Computed values

[r²SCAN+rVV10] parallel bilayer of CaI2 midway between AbC AbC and AbC BcA stacking, sites lettered from the bottom, anions in capitals (remark: not checked against measurements): E − E(AbC AbC) = 17.39 meV per unit cell, interlayer spacing d (between the facing atomic planes) = 3.625 Å